Zn-site-doped ZnO (P63mc, [Ge]/([Ge]+[Zn]) = 2.78%, N_Ge = 1.2×10²¹ cm⁻³), regularly spaced neutral dopants, constrained to the pristine r2SCAN cell, no SO coupling | LAK on r2SCAN geometries (remark: the same calculation in HSE06 missed its lab check) | conductivity effective mass along c (pristine host, rigid-band model, same electron density) 0.549 m₀ | m$_{opt}$,⊥c (undoped host, RBA, matched electron concentration) 0.567 m₀